[harmonic transition-state theory on RPBE//rev-vdW-DF2] C2H5* → CH3CH* + H* on Al/Cu-terminated θ-CuAl2(101): log10 of the rate constant of the forward reaction in s⁻¹ at 200 °C = -1.2, log10 of the rate constant of the forward reaction in s⁻¹ at 300 °C = 1.2, log10 of the rate constant of the forward reaction in s⁻¹ at 400 °C = 2.9, log₁₀(k_−1/s⁻¹), reverse step, per site with θ = 1 for each reacting adsorbate, T = 300 °C = 6.8
[DFT-PBEsol] α-cristobalite SiO2(101) slab bearing 4.9 single silanols (≡Si-OH) per square nanometer of surface, band of the symmetric C-H stretch of CH3 bonded to N (6 modes per cell) at the reacting site after the step Zn-O-H* + Hf(NMe2)4 → Zn-O-Hf(NMe2)3* + HNMe2 (earlier: ZnMe2 binds at O-H and loses Me as CH4, then H2O replaces the grafted group's Me with OH, releasing CH4), A_cell = 1.6 nm² (remark: not checked against measurements; the product may have lower forms): I_IR per cell (E ⊥ surface) = 140 km/mol
[HSE06 on r2SCAN geometries] GaSb (gallium(III) antimonide) (space group F-43m), Cd_Ga at the Ga core of the 90° Shockley partial dislocation, Burgers vector 1/6⟨112⟩, line along ⟨110⟩, glide plane (111), core structure: glide set, with the double-period reconstruction, one defect per 17.3 Å of line (remark: not checked against measurements; an electronic state is unsure): most stable charge state at the dislocation core with the Fermi level at mid-gap = -1 e, equilibrium charge state q in the bulk for E_F = E_VBM + E_g/2 = -1 e
[DFT-r2SCAN] amorphous oxide of In and Zn in the atomic ratio 2:1, In atom (bonded to 6 O; 3.98 Å from the defect) at an O vacancy holding one H (charge +1; as H on metal; the missing O was bonded to 3 In; nearest metals In at 2.0 Å, In at 2.3 Å, In at 3.4 Å, In at 3.6 Å and In at 3.8 Å) (remark: such values missed their lab check, which had only other elements; a learned potential made the glass; the sign means little, as η is near 1): quadrupole coupling constant C_Q of ¹¹⁵In = 180 MHz, EFG asymmetry parameter η = 0.97
[r2SCAN with HSE06 band edges] alpha-niobium(IV) oxide, Se substituting for O, 16f site, 3-fold Nb coordination, ⟨d⟩ = 2.04 Å (remark: a lower state may be missing; a further charge may be stable): only thermodynamically stable charge state = 0.00 e
[DD-PBE0 + transition-state theory with r2SCAN prefactors] oxygen vacancy (V_O) in amorphous indium niobium oxide with In:Nb = 5:1, averaged across sites (remark: a learned potential made the glass; not checked against measurements; only 5 of 12 sites gave a value; in r2SCAN it would probably ionise first at most sites; a larger cell would probably lower r2SCAN's barrier at most sites): log10 of the vacancy hop rate (s⁻¹), lowest-barrier hop, charge state 0, 100 °C = -7.6, log10 of the vacancy hop rate (s⁻¹), lowest-barrier hop, charge state 0, 250 °C = -1.5, log10 of the vacancy hop rate (s⁻¹), lowest-barrier hop, charge state 0, 400 °C = 1.8
[DD-PBE0 on HSE06 geometries] wurtzite aluminium nitride (space group P63mc), Zr–Zr defect pair (Zr_Al–Zr_Al), charge -1, spin 1/2, about Cs symmetry, nucleus: Al with 4 N at 1.87 to 1.89 Å, 2.82 Å from the atom with the most spin, mean of 2 alike: quadrupole coupling constant C_Q(²⁷Al) = -3.39 MHz, Voronoi atomic spin population ρ = 0.047 electrons
[DFT-PBEsol] diffusion of the interstitial C along the coincidence interface of RuAl(110) with Ti(0001), matched at 10:18 surface cells, rotated by 5.3°, Ti strained by -2.2% and -4.2% (remark: the same calculation in r2SCAN missed its lab check; an idealized interface; the defect probably lies lower away from the interface): migration activation energy E_a,m parallel to [001] = 1.27 eV, migration activation energy E_a,m parallel to [1-10] = 1.27 eV, migration barrier along the easiest direction, referenced to bulk = -0.45 eV, migration barrier in the easiest direction minus the bulk's, plus the segregation energy = -2.10 eV
[HSE06 on r2SCAN+rVV10 geometries] 4L GaSe (AbbA/BaaB/AccA/CaaC), stacking notation starts at the bottom, capitals mark anions (remark: not checked against measurements): valence band maximum at 0.08 of the way from Γ to M relative to the upper vacuum level = -5.740 eV, fraction of the VBM state localized on layer 1 from the bottom = 13 %, fraction of the VBM state localized on layer 2 from the bottom = 36 %, fraction of the VBM state localized on layer 3 from the bottom = 37 %, fraction of the VBM state localized on layer 4 from the bottom = 14 %, E_CBM at Γ w.r.t. the vacuum above the top surface = -3.611 eV
[RPBE//rev-vdW-DF2] SiHCl3* → SiHCl2* + Cl* over Si-terminated CoSi2(111) in the presence of 1.3 iPr-amd per nm², 1.49 nm² cell, iPr-amd: N,N'-diisopropylacetamidinate (remark: the clean surface's cell may differ in width; it binds differently on the clean surface): TS energy shift, covered minus clean surface, gas-referenced = 0.84 eV
[DFT-r2SCAN] bixbyite In2O3 (space group Ia-3), Ga on In's site next to N on O's site, charge +2, C1 symmetry, local vibrational mode: the highest of 2, mainly a stretch of O-N (remark: its lab check passed, but had no case like this): harm. freq. = 1051 cm^-1, harmonic LVM frequency (defect nitrogen as ¹⁵N instead of ¹⁴N) = 1033 cm^-1, harmonic wavenumber after ¹⁶O → ¹⁸O isotopic substitution of one oxygen atom 1.37 Å from the defect's nitrogen = 1023 cm^-1
[HISS] β-trisilicon tetranitride, C–Al defect pair (C_Si–Al_Si), net magnetization 2 μB (q = +1), 1 μB (q = 0) (remark: the same atoms are lower as another defect): configuration coordinate displacement ΔQ for the +1/0 transition = 1.63 amu^½ Å, largest shift in atomic position between the relaxed +1 and 0 charge states = 0.33 angstrom
[DFT-r2SCAN] amorphous oxide of In and Zn in the atomic ratio 1:3, O atom (bonded to 1 In and 3 Zn; 2.75 Å from the defect) at interstitial H (charge +1; as a hydroxyl; nearest metals Zn at 2.4 Å, In at 2.5 Å, Zn at 2.5 Å, In at 2.6 Å and Zn at 3.0 Å) (remark: such values missed their lab check; a learned potential made the glass): ¹⁷O quadrupolar coupling constant C_Q = -2.68 MHz, EFG asymmetry parameter η = 0.46
[DFT-r2SCAN] amorphous In-Zn oxide (In:Zn = 5:1), Zn atom (bonded to 4 O; 2.90 Å from the defect) at interstitial H (charge -1; as a hydroxyl; nearest metals In at 2.6 Å, In at 2.6 Å, In at 2.7 Å, Zn at 2.9 Å and In at 2.9 Å) (remark: not checked against measurements; a learned potential made the glass; it may ionize in a larger cell; metals trap two of the electrons, and in HSE06 such forms are almost never as stable as charge +1; includes a lasting rearrangement of the glass; without the cell's charged background, about 0.2 eV higher per unit of positive charge; with the core hole its sign may differ): initial-state Zn 1s binding energy relative to the average for zinc in the defect-free film = -0.43 eV, initial-state ΔBE(Zn 1s) vs. the same atom without the defect = -0.14 eV
[r2SCAN+rVV10] wurtzite Al0.67Sc0.33N(0001) thin-film capacitor with its top and bottom Mo(110) electrodes shorted together, 8 cation planes thick, ordered alloy with zigzag chains of the rarer cation, bcc Mo strained to fit the film, single domain, with Mg in place of all the outermost cations at its top interface (remark: not checked against measurements; an interface reacted): Δ[(φ_n,top + φ_n,bottom)/2] between polarization states (up − down) = -0.59 eV, energy asymmetry between the polar states, E(P_up) − E(P_down) = 0.98 J m-2, first-order estimate of the voltage applied to the top electrode for equal stability of both polarities = -0.47 V
[rev-vdW-DF2] solid Y(C5H4SiMe3)3 (C5H4SiMe3 has SMILES C[Si](C)(C)c1cc[cH-]c1), molecular crystal, space group Pbca, Z = 8: calculated density = 1.294 g/cm^3, lattice constant along the shortest cell axis = 8.147 angstrom, second-largest lattice constant = 21.994 angstrom, largest of the lattice parameters a, b and c = 28.687 angstrom
[DFT-PBEsol] Ge substituting for Al at the Σ5 (310)[001] symmetric tilt grain boundary in CsCl-type RhAl, one solute atom per 0.84 nm² (remark: not checked against measurements): ΔW_sep per solute atom (Rice-Wang), solute at the most stable site of either fracture surface, negative for embrittlement = -0.87 eV
[DFT-r2SCAN] Si vacancy near the interface of a HfO2/SiO2 stack on Si(110), 0.8 Å into the Si from interface 1, the upper (110) face of Si against SiO2, at a site bonded to 1 O + 3 Si (remark: one site in one model; includes a wider rearrangement of the stack; the same calculation in HSE06 missed its lab check): effective electron correlation energy, U_eff, of the defect in charge state +1 = -0.31 eV
[B3LYP-D4/C-PCM] intermediate in the aqueous oxidation of the Si-H bond of Si(OSiH3)(SiH3)2-H (a cluster model of silicon's native oxide) by H2O2 with HF, 3 further explicit waters, etchant at 1 mol/L, its parts already together, multistep oxidation; at this point: adduct: Si-H bond distance (bond to the leaving group) = 1.481 angstrom
[DFT-HSE06] YAG (yttrium aluminium garnet) (space group Ia-3d), Br substituting for O (remark: a lower state may be missing; this method missed its lab check on levels): zero-phonon energy for electron capture at a centre of charge +2 = 5.26 eV, Franck–Condon relaxation energy on electron trapping by the +2 charge state = 1.43 eV, average vibrational quantum for electron capture by a centre of charge +2 = 64 meV, classical barrier for nonradiative electron capture in the +2 charge state = 2.55 eV, luminescence band maximum for radiative capture of an electron by the defect with charge +2 = 3.82 eV, FWHM at room temperature of the luminescence from electron capture by a centre of charge +2 = 0.78 eV
[r2SCAN molecular dynamics] clean Cu(111), one impact of a neutral 50 eV Ar atom, 30° off-normal incidence, aimed along a line 0.44 Å from one top-layer Cu atom and 1.77 Å from another, substrate temperature 0 K, depths relative to the highest substrate atom, negative above it (remark: one trajectory, not a mean): lattice kinetic energy of the slab at time 0.8 fs = 0.00 eV, lattice kinetic energy of the slab at time 5 fs = 0.00 eV, lattice kinetic energy of the slab at time 9.2 fs = 0.00 eV, lattice kinetic energy of the slab at time 13.4 fs = 0.00 eV, lattice kinetic energy of the slab at time 17.7 fs = 0.04 eV, lattice kinetic energy of the slab at time 22.5 fs = 7.20 eV
[RPBE//r2SCAN+rVV10] Nb(110) with 0.8×10¹⁴ cm⁻² Br adsorbed on the terrace, etch step *NbBr2 + *Br → NbBr3(g) (the Nb is an adatom, and takes Br from the terrace), A = 1.23 nm² per surface cell (remark: not checked against measurements; a higher saddle may lie on the way; the open-shell product is less sure): effective barrier including desorption, defined as the largest rise from any state to a later state = 4.25 eV
[DFT-HSE06] interstitial O near the a-La2O3/a-SiO2 interface, 4.8 Å deep in a-SiO2 from interface 2, 1 O + 1 Si bonded in charge state 0, 2 Si bonded in charge state -2 (remark: one site in one model; shallow levels aren't counted; includes a wider rearrangement of the stack; the defect moves or rebonds away from this site; its depth differs with its charge): equilibrium trap charge state with E_F at E_v of a-La2O3 = 0.00 e, defect charge state with the Fermi level at the conduction band edge of amorphous La2O3 = -2 e
[DD-r2SCAN] antiferrodistortive strontium titanium trioxide, Tc substituting for Ti, net magnetization 2 μB (q = +1), 3 μB (q = 0) (remark: depends on the cell's size; may include a distortion of the host itself; such values missed their lab check): ΔE_rel at q = +1, initial geometry q = 0 = 0.94 eV, Huang–Rhys factor S for relaxation in charge state +1 from the geometry of charge state 0 = 18, effective mode energy in charge state +1, one-dimensional +1/0 configuration coordinate = 44 meV, ΔE_rel at q = 0, initial geometry q = +1 = 0.97 eV, Huang–Rhys factor S for relaxation in charge state 0 from the geometry of charge state +1 = 18, effective mode energy in charge state 0, one-dimensional +1/0 configuration coordinate = 45 meV
[TASK] O interstitial near where Al2SiO5 meets the (0001) face of GaN, 0.0 Å into the amorphous Al2SiO5 from interface 2, the N face, (000-1), of GaN against Al2SiO5, bonded to 1 Al + 3 Ga at charge +2, bonded to 1 Ga + 2 Si at charge -2 (remark: one site in one model; shallow levels aren't counted; includes a wider rearrangement of the stack; the defect moves or rebonds away from this site; its depth differs with its charge): equilibrium trap charge state with the Fermi level at E_v of GaN = 2 e, lowest-energy charge state with the Fermi level at the GaN CBM = -2 e
[HISS] InGaZnO4 (space group P2/m), Hf on In's site next to interstitial O, with its cations ordered, on the In site with 6 O neighbours at a mean 2.19 Å, net spin 0 μB at charge +1 and 1 μB at charge 0, in a metastable form at charge +1 (remark: a lower electronic state was found; one charge is never the lowest (negative U); such barriers missed their lab check, and real ones can be far lower): classical barrier for hole capture at charge state 0 (configuration-coordinate diagram) = 0.00 eV
[DFT (LDA)] an NbOI2-type monolayer of NbOClBr (Cl above, Br below), in a form with no polar shift, on its own relaxed lattice (remark: not checked against measurements): energy relative to the polar phase = 0.37 meV per 8-atom cell
[one-shot HSE06 on r2SCAN+rVV10 orbitals and geometries] free-standing (001) slab of polar orthorhombic (Pca21) Hf0.5Zr0.5O2 with 4 cation layers, c-axis polarization, alternating hafnium and zirconium planes, H2O uptake of 2 per 26 Å² per side (remark: not checked against measurements; includes the effect of the field from its faces' net charge; it may have no barrier to the lower form; only metastable): surface excess energy per unit area relative to the parent crystal and gaseous H2O at 0 K, averaged over both sides = 0.093 J m-2, excess energy over the bulk monoclinic (P21/c) polymorph and free H2O molecules at 0 K = 105.0 meV per cation
[transition-state theory on RPBE//r2SCAN+rVV10] (111) surface of silicon with every outermost atom terminated by a single hydrogen atom, etch step (*Si)GeBr3 + HBr(g) → *SiH + GeBr4(g) (HBr breaking the last Ge-Si back bond), 1.15 nm² slab model (remark: r2SCAN+rVV10 missed its lab check on barriers; this method's largest rise lies between other states): log10 of the forward rate per vacant site (s⁻¹) from the gas at a reactant partial pressure of 1 Torr and 25 °C = -26.7, log10 of the forward rate per vacant site (s⁻¹) from the gas at a reactant partial pressure of 1 Torr and 250 °C = -14.0, log10 of the forward rate per vacant site (s⁻¹) from the gas at a reactant partial pressure of 1 Torr and 600 °C = -7.1
[r2SCAN ΔSCF on r2SCAN+rVV10 geometries] W(110) slab with a p(2×1) array of O adatoms in threefold-coordinated hollows (½ monolayer), surface W atom (bonded to O and 10 W, and to C of the adsorbate; 1.1 Å below the adsorbate-free surface's top heavy atom; one of 2 alike) beside the adsorbed product of the step InMe3 → InMe2* + Me*, adsorbate coverage of 0.88 per nm² (remark: its lab check passed, but had no case like this; the product may have lower forms): E_B(W 4f7/2) (E_F = 0, calibrated to one experimental line) = 31.61 eV, W 4f7/2 binding energy shift relative to the substrate peak = 0.22 eV, initial-state term of ΔE_B(W 4f7/2) relative to the substrate line = 0.31 eV, W 4f7/2 core-level shift from the substrate line (final-state part only) = -0.09 eV
[DD-r2SCAN] A-type lanthanum sesquioxide, Si substituting for La, N↑ − N↓ equivalent to 1 μB at q = 0 and 0 μB at q = -1, higher-lying local minimum at q = -1 (remark: one charge is never the lowest (negative U); depends on the cell's size): (-/0) charge transition level above the VBM = 5.42 eV, (-/0) charge transition level below the CBM = 0.61 eV
[DFT-r2SCAN] hafnon (hafnium(IV) silicate), Si–Si defect pair (Si_Hf–Si_Hf), global-minimum configuration found for each charge state (remark: not checked against measurements): minimum principal component of the elastic dipole tensor for q = 0 (positive = expansive) = -45.3 eV, median of the three elastic dipole tensor eigenvalues for the defect with charge 0 (positive when the crystal tends to expand) = -10.8 eV, elastic dipole tensor, max. principal value (q = 0, > 0 for expansion) = 4.5 eV